compound; space group; case; functional; remark; result
dissociative electron attachment to gas-phase AuCl(NH3) producing AuCl⁻ and NH3; -; -; r2SCAN-D4//ωB97X-D3(BJ); not checked against measurements; thermochemical threshold at 0 K -0.19 eV
4H-silicon carbide; P63mc, #186; nearest-neighbor V_{Si}–N_{C} pair, 4H polytype, charge 0, spin 3/2, on the hexagonal site of C and the quasi-cubic site of Si, about Cs symmetry, nucleus: N with 3 Si at 1.78 Å, part of the defect, 3.47 Å from the atom with the most spin; HSE06; "a state with opposed spins is lower; not HSE06's ground state"; "isotropic ¹⁴N hfcc 2.05 MHz; dipolar hyperfine coupling T of ¹⁴N (A∥ = A_iso + 2T) 0.77 MHz; CQ(¹⁴N) -2.18 MHz; asymmetry of the EFG tensor 0.13; integrated spin magnetization in the atom's Voronoi volume 0.046 electrons; s-projected spin magnetization within the atom's PAW sphere 0.003 electrons"